r²SCAN with hybrid band edges predicts that amorphous Si0.8Mg0.2O1.8 on GaN (remark: a learned potential made the glass; this method failed a lab check: barrier for electrons) has a conduction-edge offset (insulator relative to the semiconductor) of 3.749 eV.
r²SCAN+rVV10 with HSE06 band edges predicts that a Ca(111) coating on bixbyite-type In2O3(110) (remark: the interface didn't stay intact) has an n-type barrier height of -0.82 eV.
r²SCAN+rVV10 with HSE06 band edges gives RuAl(100)/Ba5Nb4O15(0001) (remark: this method failed a lab check: a barrier's change between two metals on one substrate) an n-type barrier height of 0.22 eV and a p-type barrier height of 3.88 eV.
r²SCAN+rVV10 with HSE06 band edges predicts that Au(111) on Sr-ended SrHfO3(010) (orthorhombic perovskite structure) has an n-type barrier height of 3.78 eV.
r²SCAN+rVV10 with HSE06 band edges predicts that CoSi2(111)/In2Ge2O7(010) (remark: this method failed a lab check: a barrier's change between two metals on one substrate) has an n-type barrier height of -0.03 eV and a p-type barrier height of 3.91 eV.
r²SCAN with HSE06 band edges predicts that a ScCo/InGaP2(001) stack (remark: this method failed its lab check) has an n-type barrier height of 0.54 eV and a p-type barrier height of 1.20 eV.
r²SCAN+rVV10 with HSE06 band edges predicts that WN(10-10)/cubic CdS(110) (remark: this method failed a lab check: a barrier's change between two metals on one substrate) has an n-type barrier height of 0.34 eV and a p-type barrier height of 1.77 eV.
r²SCAN+rVV10 with HSE06 band edges gives Zr5Si3(10-10)/MgSe(100) (remark: this method failed a lab check: a barrier's change between two metals on one substrate) an n-type barrier height of 0.01 eV and a p-type barrier height of 2.53 eV.